Computed values

subsurface F_i in Mo(100), energetically most favourable site 2.15–4.3 Å into the slab, at 1.3 F atoms per square nanometre | BEEF-vdW on rescaled rev-vdW-DF2 geometries (remark: the same calculation in rev-vdW-DF2 missed its lab check on pure metals) | absorption energy (F taken from gaseous HF minus ½ H2, negative if exothermic) 4.23 eV | energy relative to F on the surface 5.89 eV